Computed values

With vdW-DF2, we obtain for CsZnP (P-6m2) a mean electron effective mass of 0.08 electron masses.
Calculations on Ba3MoO6 (C2/m) (sheared by +2.25% between the [100] and [010] axes) with r2SCAN yield a mean electron effective mass of 0.88 electron masses.
Calculations on KSrHgSb (P-43m) with TASK (remark: doubtful) yield a mean electron effective mass of 1.03 electron masses.
Calculations on Zn3Al2O6 (R3m) with vdW-DF-cx yield a mean electron effective mass of 0.30 electron masses.